Simulation summary

When a lithium-on-zinc substitution neighboring an oxygen vacancy in ZnO (zinc monoxide) (charge 0, spin 1/2, about Cs symmetry, nucleus: Li with 3 O at 1.88 Å, part of the defect, 3.56 Å from the atom with the most spin) is calculated with PBEsol on HSE06 geometries (remark: this charge is never the stable one), the a_iso(⁷Li) is 1.76 MHz, the anisotropic ⁷Li hyperfine constant b (A∥ = a + 2b) is 0.76 MHz, the e²qQ/h for ⁷Li is -0.39 MHz and the atomic spin population (Voronoi partitioning) is 0.038 electrons. We ran DFT-HSE06 on a regular Al-O bond near the interface of SiO₂ on the polar faces of Al₀.₂₅Ga₀.₇₅N (0.1 Å into the amorphous SiO2 from interface 1, the metal face, (0001), of Al0.25Ga0.75N against SiO2, total charge 0, reaction: Al-O + H2 → Al-H + H-O) (remark: one path at one site in one model; the reactants have a lower arrangement; not checked against measurements) and found that its forward activation energy is 0.54 eV and its ΔE = E_final − E_initial is 0.42 eV. We ran DLPNO-CCSD(T)/CBS//B3LYP-D4 plus ωB97M-V/SMD solvation on the aqueous oxidation of the Si-P bond of SiH2(OH)-PH2 (a cluster model of phosphorus-doped silicon) by H2O2 with F⁻ (3 further explicit waters, etchant at 1 mol/L, its parts already together, multistep oxidation) (remark: this method missed its lab check) and found that its free energy of the pre-reaction complex with respect to the isolated reactants at 25 °C is 10.7 kJ mol⁻¹, its Gibbs energy of activation for TS1 measured from the separated reactants (Si-O formation and H transfer, 25 °C) is 56.4 kJ mol⁻¹, its relative Gibbs energy of the intermediate adduct (25 °C, separated reactants taken as zero) is 51.3 kJ mol⁻¹, its ΔG_TS2 relative to the separated reactants, concerted P-O formation, Si-P and O-O scission and 2 H transfers, 25 °C is 69.2 kJ mol⁻¹ and its relative Gibbs energy of the post-reaction complex (25 °C, separated reactants as zero) is -414.5 kJ mol⁻¹. We ran DFT-PBEsol on a single Ru adatom on C-covered Ir(111) (θ_C = 0.25 ML) (remark: not checked against measurements; the added element's arrangement is assumed) and found that its adatom migration barrier for hopping in the most favorable direction is 1.560 eV. We ran binary-encounter-Bethe (BEB) theory on G0W0 levels//ωB97X-D3(BJ) on gaseous GaMe(NHMe) (name: methyl(methylamido)gallium) (remark: not checked against measurements) and found that its total electron impact ionisation cross-section at 8 eV is 0.0765 Å², its total electron impact ionisation cross-section at 10 eV is 0.546 Å², its total electron impact ionisation cross-section at 12 eV is 1.22 Å², its total electron impact ionisation cross-section at 15 eV is 2.48 Å², its total electron impact ionisation cross-section at 20 eV is 5.23 Å² and its total electron impact ionisation cross-section at 30 eV is 8.98 Å². We ran DFT-r2SCAN on a manganese-on-lithium substitution in ferroelectric lithium metaniobate (remark: this charge state isn't settled) and found that its shortest Mn–O bond length, q = +6 is 1.68 Å, its displacement of Mn from the lattice site in charge state +6 is 0.06 Å, its shortest Mn–O bond length, q = +5 is 1.73 Å, its displacement of Mn from the lattice site in charge state +5 is 0.11 Å, its shortest Mn–O bond length, q = +4 is 1.81 Å and its displacement of Mn from the lattice site in charge state +4 is 0.14 Å. We ran TASK on the arsenic vacancy near the interface between HfO₂ and In-terminated InAs(001) (distance into InAs from interface 1 of 8.1 Å, interface 1 being the upper (001) face of InAs with cation termination, against HfO₂, neighbours 4 In) (remark: one site in one model; one charge is only metastable; includes a wider rearrangement of the stack; not converged with the cell's size; the same calculation in HSE06 missed its lab check) and found that its -1/-3 trap level above the InAs valence band edge is 1.16 eV and its -2/-3 trap level above the InAs valence band edge is 1.03 eV. We ran optB88-vdW//rev-vdW-DF2 on Al(Me-amd)Cl2 adsorbed on Al/Ni-terminated NiAl(110) (Me-amd: N,N'-dimethylacetamidinate) (remark: the same calculation in rev-vdW-DF2 missed its lab check on binding energies) and found that its adsorption free energy in the harmonic approximation at 200 °C and 10 Pa is -0.13 eV and its adsorption free energy in the harmonic approximation at 300 °C and 10 Pa is 0.18 eV.